Computed values

compound & symmetry & case & theory & remark & result \\
\hline
Ta2NiAl3 intermetallic & P6_3/mmc, #194 & 20 GPa & LDA (VWN) & - & density of electronic states g(E) within roughly 0.4 eV on either side of the Fermi level 0.407 states/eV per atom \\
GeSe6Sn4 & C2/m, #12 & - & GGA-PBEsol & - & density of electronic states g(E) within roughly 0.4 eV on either side of the Fermi level 0.395 states/eV per atom; Voigt–Reuss–Hill shear modulus 20.72 GPa; VRH-averaged elastic modulus E 54.04 GPa; maximum zone-centre phonon frequency ω_max of the modelled cell 166.4 cm⁻¹; alloy formation enthalpy from the C2/m parent compounds Sn5Se6 and Ge5Se6 4.558 meV/atom; Hill-averaged Poisson ratio 0.304 \\
Ti2Cu5Pd intermetallic & I4/mmm, #139 & - & HSE06 & - & density of electronic states g(E) within roughly 0.4 eV on either side of the Fermi level 0.524 states/eV per atom; spin polarisation of the electronic states near the Fermi level 19.91 %; maximum local spin moment 1.214 μB \\
BaCa6KLa3Sr & I4mm, #107 & - & SOGGA & - & density of electronic states g(E) within roughly 0.4 eV on either side of the Fermi level 1.425 states/eV per atom; alloy formation enthalpy from the I4mm parent compounds Ba2SrLa3Ca6 and K2SrLa3Ca6 15.67 meV/atom \\
Lu6S12Se & R-3, #148 & - & GGA-PBEsol & doubtful & density of electronic states g(E) within roughly 0.4 eV on either side of the Fermi level 0.174 states/eV per atom \\
ScAl3AsS3 & Immm & - & HSE06 & - & density of electronic states g(E) within roughly 0.4 eV on either side of the Fermi level 0.399 states/eV per atom; maximum zone-centre phonon frequency ω_max of the modelled cell 312.1 cm⁻¹ \\
Ba3CdMg3Pd3Zn2 & Cm, #8 & - & GGA-PBEsol & - & density of electronic states g(E) within roughly 0.4 eV on either side of the Fermi level 0.549 states/eV per atom; Voigt–Reuss–Hill shear modulus 16.49 GPa; VRH-averaged elastic modulus E 43.37 GPa; maximum zone-centre phonon frequency ω_max of the modelled cell 290.2 cm⁻¹; alloy formation enthalpy from the R3m parent compounds BaMgPdZn and BaMgPdCd 1.510 meV/atom; Hill-averaged Poisson ratio 0.315 \\
praseodymium nickel oxide (PrNiO3) & R-3c, #167 & - & GGA-PBEsol & - & density of electronic states g(E) within roughly 0.4 eV on either side of the Fermi level 1.405 states/eV per atom; spin polarisation of the electronic states near the Fermi level 72.71 %; maximum local spin moment 1.620 μB \\
S7Sn3TeV & P3m1, #156 & keeping the Sn3ZrS7Te lattice & LDA & - & density of electronic states g(E) within roughly 0.4 eV on either side of the Fermi level 0.263 states/eV per atom; spin polarisation of the electronic states near the Fermi level 64.56 %; maximum local spin moment 1.394 μB \\
C2Ge6PbSi7 & Imm2, #44 & uniaxial ε_[001] = +1.6%, ε⊥ = 0 & HSE06 & - & density of electronic states g(E) within roughly 0.4 eV on either side of the Fermi level 0.152 states/eV per atom \\
HfSi2GeSe8 & Cmm2 & - & HSE06 & - & density of electronic states g(E) within roughly 0.4 eV on either side of the Fermi level 0.206 states/eV per atom \\
Pd6Au2Zn3Cd & I4mm & - & r²SCAN+rVV10 & - & density of electronic states g(E) within roughly 0.4 eV on either side of the Fermi level 0.233 states/eV per atom \\